{"formula": "lanthanum-doped wurtzite Al0.75Sc0.25N (8.33% of cation sites)", "case": "(0001) film at +1% biaxial strain, one quasi-random Al32Sc12La4N48 cell", "xc": "r²SCAN+rVV10", "effective coordination number around N": 3.6, "average bond length of N [Å]": 1.960}
{"formula": "rock-salt AlN co-doped with 25 at.% Ca and 12.5 at.% V (cation basis)", "case": "stress-free, one quasi-random Al30Ca12V6N48 cell", "xc": "r²SCAN+rVV10", "effective coordination number around N": 3.9, "average bond length of N [Å]": 1.991}
{"formula": "zinc blende Al0.83Sc0.17N with Y on 8.33% of the cation sites", "case": "stress-free, one quasi-random Al36Sc8Y4N48 cell", "xc": "r²SCAN+rVV10", "effective coordination number around N": 3.8, "average bond length of N [Å]": 1.938}
{"formula": "zb-Al0.67Sc0.33N with 6.25% of the cations replaced by Ca and 2.08% of the N sites left vacant for charge compensation", "case": "stress-free, one quasi-random Al29Sc16Ca3N47 cell", "xc": "r²SCAN+rVV10", "effective coordination number around N": 3.7, "average bond length of N [Å]": 1.956}
{"formula": "wurtzite GaN with Zn on 16.7% of the cation sites and Ti on 16.7% of the cation sites", "case": "(0001) film at -2% biaxial strain, one quasi-random Ga32Zn8Ti8N48 cell", "xc": "r²SCAN+rVV10", "effective coordination number around N": 3.9, "average bond length of N [Å]": 1.935}
{"formula": "Be/Hf co-substituted wurtzite AlN with cation-site fractions of 8.33% Be and 8.33% Hf", "case": "stress-free, one quasi-random Al40Be4Hf4N48 cell", "xc": "r²SCAN+rVV10", "effective coordination number around N": 3.9, "average bond length of N [Å]": 1.897}
{"formula": "rock-salt GaN co-doped with 16.7 at.% Mg and 8.33 at.% Nb (cation basis)", "case": "stress-free, one quasi-random Ga36Mg8Nb4N48 cell", "xc": "r²SCAN+rVV10", "effective coordination number around N": 5.8, "average bond length of N [Å]": 2.118}
{"formula": "GaN with dual cation substitution by Zn (16.7%) and Zr (16.7%) in the layered-hexagonal (h-BN-type) phase, layers held planar", "case": "stress-free, one quasi-random Ga32Zn8Zr8N48 cell", "xc": "r²SCAN+rVV10", "effective coordination number around N": 3.7, "average bond length of N [Å]": 1.994}
{"formula": "Sr/Zr co-substituted wurtzite GaN with cation-site fractions of 25% Sr and 25% Zr", "case": "stress-free, one quasi-random Ga24Sr12Zr12N48 cell", "xc": "r²SCAN+rVV10", "effective coordination number around N": 3.1, "average bond length of N [Å]": 2.011}
{"formula": "Be/Sn co-substituted wurtzite AlN with cation-site fractions of 8.33% Be and 8.33% Sn", "case": "stress-free, one quasi-random Al40Be4Sn4N48 cell", "xc": "r²SCAN+rVV10", "effective coordination number around N": 4.0, "average bond length of N [Å]": 1.896}
{"formula": "Zn/Zr co-substituted wurtzite GaN with cation-site fractions of 8.33% Zn and 8.33% Zr", "case": "(0001) film at 0% biaxial strain, one quasi-random Ga40Zn4Zr4N48 cell", "xc": "r²SCAN+rVV10", "effective coordination number around N": 3.9, "average bond length of N [Å]": 1.963}
{"formula": "antipolar Pbca Hf0.5Zr0.5O2 co-doped with 3.12% Ta on the cation sublattice and 1.56% N on the anion sublattice", "case": "stress-free, one quasi-random Zr16Hf15TaO63N cell", "xc": "r²SCAN+rVV10", "effective coordination number around N": 3.8, "average bond length of N [Å]": 2.111, "effective coordination number around O": 3.4, "average bond length of O [Å]": 2.138}